Simulation summary

r2SCAN predicts that Li2TaO3 in Immm has an electric field gradient (EFG) V_zz at lithium nuclei of -0.10 ×10²¹ V/m², an asymmetry parameter of the electric field gradient at Li of 0.03, a magnitude of C_Q(Li) of 0.101 MHz, a highest zero-field quadrupole resonance frequency of the Li nuclei of 0.050 MHz, an electric field gradient (EFG) V_zz at tantalum nuclei of 5.02 ×10²¹ V/m² and an asymmetry parameter of the electric field gradient at Ta of 0.18.
r2SCAN+rVV10 predicts that Cd2SbP2I in C2/c has an electric field gradient (EFG) V_zz at cadmium nuclei of 13.4 ×10²¹ V/m², an asymmetry parameter of the electric field gradient at Cd of 0.84, an electric field gradient (EFG) V_zz at antimony nuclei of -31.7 ×10²¹ V/m², an asymmetry parameter of the electric field gradient at Sb of 0.67, a magnitude of C_Q(Sb) of 416 MHz and a highest zero-field quadrupole resonance frequency of the Sb nuclei of 116 MHz.
r2SCAN predicts that MgPd2In in P4/mmm has an electric field gradient (EFG) V_zz at magnesium nuclei of -0.27 ×10²¹ V/m², an asymmetry parameter of the electric field gradient at Mg of 0.00, a magnitude of C_Q(Mg) of 1.31 MHz, a highest zero-field quadrupole resonance frequency of the Mg nuclei of 0.392 MHz, an electric field gradient (EFG) V_zz at palladium nuclei of -1.68 ×10²¹ V/m² and an asymmetry parameter of the electric field gradient at Pd of 0.23.
r2SCAN predicts that AgNiSe2 in P63/mmc has an electric field gradient (EFG) V_zz at selenium nuclei of 0.61 ×10²¹ V/m² and an asymmetry parameter of the electric field gradient at Se of 0.00.
r2SCAN predicts that Zr2CBi in R3m has an electric field gradient (EFG) V_zz at carbon nuclei of -0.01 ×10²¹ V/m², an electric field gradient (EFG) V_zz at bismuth nuclei of -52.0 ×10²¹ V/m², an asymmetry parameter of the electric field gradient at Bi of 0.00, a magnitude of C_Q(Bi) of 531 MHz and a highest zero-field quadrupole resonance frequency of the Bi nuclei of 88.4 MHz.
r2SCAN+rVV10 predicts that Fr2Cl13 in P-1 has an electric field gradient (EFG) V_zz at francium nuclei of -6.18 ×10²¹ V/m² and an asymmetry parameter of the electric field gradient at Fr of 0.96.
r2SCAN+U+rVV10 gives iron tetrafluoride in P21/c an electric field gradient (EFG) V_zz at iron nuclei of -3.44 ×10²¹ V/m² and an asymmetry parameter of the electric field gradient at Fe of 0.14.
r2SCAN predicts that CaMgSn in Pnma has an electric field gradient (EFG) V_zz at calcium nuclei of 0.92 ×10²¹ V/m², an asymmetry parameter of the electric field gradient at Ca of 0.26, a magnitude of C_Q(Ca) of 0.911 MHz, a highest zero-field quadrupole resonance frequency of the Ca nuclei of 0.194 MHz, an electric field gradient (EFG) V_zz at magnesium nuclei of 0.44 ×10²¹ V/m² and an asymmetry parameter of the electric field gradient at Mg of 0.59.
r2SCAN gives La2MgPtO6 in P21/c an electric field gradient (EFG) V_zz at lanthanum nuclei of -11.7 ×10²¹ V/m², an asymmetry parameter of the electric field gradient at La of 0.37, a magnitude of C_Q(La) of 58.0 MHz, a highest zero-field quadrupole resonance frequency of the La nuclei of 12.3 MHz, an electric field gradient (EFG) V_zz at magnesium nuclei of -0.08 ×10²¹ V/m² and an asymmetry parameter of the electric field gradient at Mg of 0.49.
r2SCAN+rVV10 predicts that VTeSe4 in P-1 has an electric field gradient (EFG) V_zz at vanadium nuclei of 1.56 ×10²¹ V/m², an asymmetry parameter of the electric field gradient at V of 0.85, a magnitude of C_Q(V) of 1.96 MHz, a highest zero-field quadrupole resonance frequency of the V nuclei of 0.388 MHz, an electric field gradient (EFG) V_zz at tellurium nuclei of 48.1 ×10²¹ V/m² and an asymmetry parameter of the electric field gradient at Te of 0.47.
r2SCAN+rVV10 predicts that Ge2AsTe6 in C2/c has an electric field gradient (EFG) V_zz at germanium nuclei of -1.24 ×10²¹ V/m², an asymmetry parameter of the electric field gradient at Ge of 0.37, a magnitude of C_Q(Ge) of 5.89 MHz, a highest zero-field quadrupole resonance frequency of the Ge nuclei of 0.971 MHz, an electric field gradient (EFG) V_zz at arsenic nuclei of -4.59 ×10²¹ V/m² and an asymmetry parameter of the electric field gradient at As of 0.99.
r2SCAN+rVV10 gives RbPmMgBr6 in P-31c an electric field gradient (EFG) V_zz at rubidium nuclei of -0.86 ×10²¹ V/m², an asymmetry parameter of the electric field gradient at Rb of 0.00, a magnitude of C_Q(Rb) of 2.76 MHz, a highest zero-field quadrupole resonance frequency of the Rb nuclei of 1.38 MHz, an electric field gradient (EFG) V_zz at magnesium nuclei of -0.173 ×10²¹ V/m² and an asymmetry parameter of the electric field gradient at Mg of 0.00.